Ti$_{6}$Cu$_{4}$In$_{5}$Pb in Amm2 was studied in HISS, where its theoretical electronic band gap equals 0.00 eV. Within HISS+SOC, RbZnP in P-6m2 is found to have a theoretical electronic band gap of 1.67 eV.